Calculated properties

DFT (r2SCAN) gives an O atom (bonded to 1 In and 3 Ga; 2.76 Å from the defect) at an O vacancy holding one H (charge +1; as H on metal; the missing O was bonded to 3 In and 1 Zn; nearest metals In at 2.1 Å, In at 2.1 Å, In at 2.5 Å, Zn at 2.7 Å and Ga at 3.1 Å) in amorphous InGaZnO4 (cooled at 3 K/ps) (remark: not checked against measurements; a learned potential made the glass; without the cell's charged background, about 0.2 eV higher per unit of positive charge; with the core hole its sign may differ) an initial-state O 1s binding-energy shift (relative to its element's mean in the defect-free film) of 0.36 eV and an initial-state O 1s binding-energy shift (relative to the same atom without the defect) of 0.07 eV.